Calculated properties

Zr4C3Cl2 in P-3m1 | r2SCAN | width of the energy window where the principal components of Re ε differ in sign 0.27 eV | C* 4 | lightness in CIE L*a*b* colour space 58 | CIELAB red–green component 4 | b* value 3 | lowest plasma energy ħω_p over all polarisations 0.40 eV
L12 Ni3Cu | r2SCAN | width of the energy window where the principal components of Re ε differ in sign 0.00 eV | C* 4 | lightness in CIE L*a*b* colour space 84 | CIELAB red–green component 2 | b* value 4 | lowest plasma energy ħω_p over all polarisations 6.53 eV